Calculated properties

We ran r2SCAN on orthorhombic Hf6FeRh5 (space group Cmmm) and found that its Hf 5d orbital occupancy per atom is 2.9, its hafnium 5d band centre (filled states only, Fermi level at zero) is -3.09 eV, its Fe 3d orbital occupancy per atom is 6.9, its iron 3d band centre (filled states only, Fermi level at zero) is -1.89 eV, its Rh 4d orbital occupancy per atom is 8.3 and its rhodium 4d band centre (filled states only, Fermi level at zero) is -3.45 eV. When rhombohedral RbNaTlSb (space group R3m) is calculated with r2SCAN+rVV10, the electron effective mass m* is 0.34 m₀.